First-principles data

| formula | space group | system | functional | largest spin moment on one atom [μB] |
|---|---|---|---|---|
| TeI4 | P-1 | Se substituting for I (1-fold site), 1 in 24 | r2SCAN+D3(BJ) | 0.217 |
| BaSrNiF6 | P3m1, trigonal | - | WC | 1.678 |